First-principles data

DFT (r2SCAN) gives O on N's site near the interface of SiO2 on Si3N4 (0.4 Å into the amorphous Si3N4 from interface 2, at a site bonded to 3 Si) (remark: one site in one model; shallow levels aren't counted) a stable charge across the gap of amorphous Si3N4 of 1 e.